Calculated properties

With r²SCAN on r²SCAN+rVV10 geometries, we obtain for a surface Ti atom (bonded to 5 O, and to O of the adsorbate; 2.7 Å below the adsorbate-free surface's top heavy atom; one of 2 alike) beside intact adsorbed RuO4 on chlorinated rutile TiO2(110), with 2.6 terminal Cl and 2.6 bridging Cl per nm² (coverage 0.87 × 10¹⁴ cm⁻²) a Q$_{Bader}$ of Ti (ground state) of 2.30 e and a range of initial-state Ti 2p3/2 core-level shifts among like atoms (max − min) of 0.14 eV.